First-principles data

ZrNb2Pt [Ama2, No. 40] was studied in r2SCAN, where its near-Fermi-level density of states (DOS, window half-width ≈ 0.4 eV) equals 0.727 states/eV per atom. Within HSE06, substitutional Br on the F site (BrF) (site 3 of 4) in Ba2WO3F4 [Cc, No. 9] (1 out of 16) is found to have a substitution energy E_sub of 2.98 eV.